First-principles data

DFT (PBEsol) predicts that HfO8V3 (C2/m) has a formation energy of -2.6 eV atom⁻¹.

DFT (PBEsol) predicts that Fe2PdPt (I4/mmm) has a formation energy of -0.1 eV atom⁻¹.

DFT (PBE) gives ordered Hf0.5Ti0.5Ge (Pmma) (remark: doubtful: it includes the strain energy of another functional's geometry) a formation energy of -0.4 eV atom⁻¹.

As measured, Ge3N4 (phase not stated) has a formation enthalpy of -61.9 kJ/mol (298 K). r²SCAN+D3(BJ)-ATM predicts that Ge3N4 (I-43d) has a formation energy of -0.2 eV atom⁻¹.

SevenNet-0 (machine-learned potential) gives AlLuO3 (P-3m1) a formation energy of -3.0 eV atom⁻¹.

DFT-LDA predicts that ordered PbS0.5Se0.5 (R-3m) (remark: doubtful: it includes the strain energy of another functional's geometry) has a formation energy of -0.6 eV atom⁻¹.

PET-MAD-S 1.6 (machine-learned potential) gives Ga2AlAs2Sb (I-4m2) a formation energy of -0.4 eV atom⁻¹.

PET-OMAD-S (machine-learned potential) predicts that tetragonal RuTa (P4/mmm symmetry prior to optimization) has a formation energy of -0.3 eV atom⁻¹.

MACE-MPA-0 (machine-learned potential) predicts that GaO3Sc (R-3c) has a formation energy of -2.7 eV atom⁻¹.

DFT (PBEsol) predicts that WGeSi (I4mm) has a formation energy of -0.2 eV atom⁻¹.

PET-OMat-S (machine-learned potential) gives InB4AlN6 (P3m1) a formation energy of -0.5 eV atom⁻¹.

DFT (PBE) gives Al2CoPt (P4/mmm) a formation energy of -0.8 eV atom⁻¹.